Computed values

PBE0-D3(BJ) run on gas-phase reaction GaEt3(AsH3) → GaEt3 + AsH3 (remark: this method missed its lab check) finished: bond dissociation enthalpy (BDE) at 298 K = 30.3 kJ mol⁻¹, ΔS(298 K, 1 bar) for the reaction = 137 J/(mol K)
CCSD(T)//PBE0-D3(BJ) run on gas-phase reaction Hf(OMe)3(OiPr) → Hf(OMe)2(OiPr) + OMe (remark: not checked against measurements) finished: bond dissociation enthalpy (BDE) at 298 K = 496.2 kJ mol⁻¹
r2SCAN-D4//PBE0-D3(BJ) run on the gas-phase reaction SiCl3(NHEt) → SiCl3 + NHEt (remark: not checked against measurements) finished: bond dissociation enthalpy (BDE) at 298 K = 399.1 kJ mol⁻¹
ωB97M-V//PBE0-D3(BJ) run on the gas-phase reaction Ti(GeH3)(NMe2)3 → Ti(NMe2)3 + GeH3 (remark: not checked against measurements; unsure, as CCSD(T) disagrees) finished: bond dissociation enthalpy (BDE) at 298 K = 228.5 kJ mol⁻¹, Gibbs free energy of reaction at 298 K and 1 bar = 178 kJ mol⁻¹, Gibbs free energy of reaction at 500 K and 1 bar = 143 kJ mol⁻¹, Gibbs free energy of reaction at 700 K and 1 bar = 109 kJ mol⁻¹
CCSD(T)//PBE0-D3(BJ) run on gas-phase reaction WO2(NEtMe)2 → WO2(NEtMe) + NEtMe (remark: not checked against measurements) finished: bond dissociation enthalpy (BDE) at 298 K = 368.2 kJ mol⁻¹
r2SCAN-D4//PBE0-D3(BJ) run on gas-phase reaction SiH2(NMe3) → SiH2 + NMe3 (remark: not checked against measurements) finished: bond dissociation enthalpy (BDE) at 298 K = 148.1 kJ mol⁻¹
CCSD(T)//PBE0-D3(BJ) run on gas-phase reaction SeH(SiMe3) → SeH + SiMe3 finished: bond dissociation enthalpy (BDE) at 298 K = 346.0 kJ mol⁻¹
CCSD(T)//PBE0-D3(BJ) run on gas-phase reaction Zr(NMe2)3(acac) → Zr(NMe2)3 + acac, acac: acetylacetonato (remark: not checked against measurements) finished: bond dissociation enthalpy (BDE) at 298 K = 508.2 kJ mol⁻¹
r2SCAN-D4//PBE0-D3(BJ) run on gas-phase reaction CoI(CO)4 → Co(CO)4 + I finished: bond dissociation enthalpy (BDE) at 298 K = 158.5 kJ mol⁻¹
r2SCAN-D4//PBE0-D3(BJ) run on the gas-phase reaction InCl3(CO) → InCl3 + CO (remark: this method missed its lab check) finished: bond dissociation enthalpy (BDE) at 298 K = 35.1 kJ mol⁻¹
ωB97M(2)//PBE0-D3(BJ) run on the gas-phase reaction PdCp(allyl) → PdCp + allyl (remark: not checked against measurements; a structure keeps a stray imaginary mode) finished: bond dissociation enthalpy (BDE) at 298 K = 327.0 kJ mol⁻¹
r2SCAN-D4//PBE0-D3(BJ) run on gas-phase reaction Se(NCO)2 → Se(NCO) + NCO (remark: not checked against measurements) finished: bond dissociation enthalpy (BDE) at 298 K = 240.2 kJ mol⁻¹
ωB97M(2)//PBE0-D3(BJ) run on gas-phase reaction Ga(GeH3)Cl2 → GaCl2 + GeH3 (remark: not checked against measurements) finished: bond dissociation enthalpy (BDE) at 298 K = 280.0 kJ mol⁻¹
ωB97M-V//PBE0-D3(BJ) run on gas-phase reaction MnCp(C2H4)(CO)2 → MnCp(CO)2 + C2H4 (remark: this method missed its lab check; unsure, as CCSD(T) disagrees; a ground state's spin is unsure) finished: bond dissociation enthalpy (BDE) at 298 K = 113.5 kJ mol⁻¹, Gibbs free energy of reaction at 298 K and 1 bar = 55 kJ mol⁻¹, Gibbs free energy of reaction at 500 K and 1 bar = 15 kJ mol⁻¹, Gibbs free energy of reaction at 700 K and 1 bar = -23 kJ mol⁻¹
CCSD(T)//PBE0-D3(BJ) run on gas-phase reaction PbMe → Pb + Me (remark: spin-orbit coupling is treated only roughly) finished: bond dissociation enthalpy (BDE) at 298 K = 140.9 kJ mol⁻¹
ωB97M-V//PBE0-D3(BJ) run on gas-phase reaction WF5(NMe2) → WF5 + NMe2 (remark: not checked against measurements; unsure, as CCSD(T) disagrees) finished: bond dissociation enthalpy (BDE) at 298 K = 285.5 kJ mol⁻¹, Gibbs free energy of reaction at 298 K and 1 bar = 225 kJ mol⁻¹, Gibbs free energy of reaction at 500 K and 1 bar = 183 kJ mol⁻¹, Gibbs free energy of reaction at 700 K and 1 bar = 143 kJ mol⁻¹